First-principles data

[PBE0-D3(BJ)//ωB97X-D3(BJ)] vapor-phase conversion of WH(CH₃)₅ and BH₃ into WH₂(CH₃)₄ and BH₂CH₃ by exchange of ligands (remark: not checked against measurements): enthalpy change from reactants to products at 298 K = -69.8 kJ mol⁻¹